Calculated properties

Within r2SCAN+rVV10, wurtzite-structure GaN with 16.7% of its cation sites occupied by In ((0001) film, εxx = εyy = -1%, single SQS cell (Ga40In8N48)) (remark: not checked against measurements) is found to have a longitudinal wave velocity along the c axis at constant electric displacement of 7.77 km/s.